SiO2/Si(001) stack (structure 2), Si atom (bonded to 4 Si at 2.33 to 2.48 Å; 2.6 Å from the defect's centre; 3.6 Å into the Si from the interface) at interstitial H (charge -1; 2.5 Å into the Si from the interface) in a stack; r2SCAN ΔSCF on HSE06 geometries (remark: atoms' shifts narrowly missed their lab check; one small model of the interface; the frozen core made Si's shifts 12% too large in test molecules); core-level Si 2p binding-energy shift (relative to the mean line inside the Si without the defect) -0.77 eV